| formula | space group | system | functional | remark | result |
|---|---|---|---|---|---|
| rhombohedral GdCuO2 (11-20) surface | R-3m | 5.4-Å-thick slab | HSE06 | - | largest on-site spin moment 6.929 μ_B |
| monoclinic Sb6S4Te5 | C2/m | free-standing 2D crystal, number of layers: 2 | rev-vdW-DF2 | - | ionization potential (IP) 5.4 eV |
| monoclinic Sb6STe8 | Cm | neutral Te_Sb defect (site 2 of 4), 30-atom host supercell | rVV10 | - | calculated HOMO-LUMO energy gap ΔEHL 0.000 eV |
| tetragonal CaNiAgGe (100) surface | P4/nmm | 3.9-Å-thick slab | PBEsol+DMFT | - | highest long-lived on-site d-electron moment in the paramagnetic (PM) phase 0.042 μ_B; highest instantaneous on-site magnetic moment of the d electrons 0.978 μ_B; quasiparticle mass enhancement factor m*/mb 1.075 |
| tetragonal FrRb3Te2 | P-4m2 | P_Te defect, 1/8 substitution | DD-PBE0 | - | calculated largest energy gap near the Fermi level 2.472 eV; calculated HOMO-LUMO energy gap ΔEHL 2.472 eV; net spin magnetization integrated over the cell 1 μ_B |
| orthorhombic Ba2Ga6SiGe | Amm2 | - | MS0 | - | mean density of states in a window of roughly ±0.4 eV centred on EF 0.243 states/eV per atom |
| monoclinic Cu5Pt3Ni6 | Cm | - | r²SCAN | - | mean density of states in a window of roughly ±0.4 eV centred on EF 0.881 states/eV per atom; spin polarization near EF -54.92 %; largest on-site spin moment 0.842 μ_B |
| Hf2TaSSe5 | - | Nb_Ta defect in a sheet, 1/5 substitution | r²SCAN | doubtful: the cells may differ in a second way, such as a distortion that only some of them made, so their differences needn't come from the stated change | mean density of states in a window of roughly ±0.4 eV centred on EF 0.296 states/eV per atom |
| cubic Ra2YMoO6 (110) surface | Fm-3m | 6.0-Å-thick slab | HSE06 | - | electron work function 3.1 eV |
| NbMo4SSe9 | - | neutral Se vacancy (site 2 of 5) in a sheet, 30-atom cell, from the pure elements | HSE06 | doubtful: it includes the strain energy of another functional's geometry | energy of formation 2.9 eV |
| tetragonal Pd4Au5 (100) surface | I4/mmm | 4.3-Å-thick slab | HSE03 | doubtful: it includes the strain energy of another functional's geometry | surface energy 1.4 J m-2 |
| AgFeO2 | - | (001) film, about 10 Å thick (on the ordered crystal's own axes), with Na for the outermost Ag | r²SCAN | - | magnetic moment 1.2 μ_B/atom |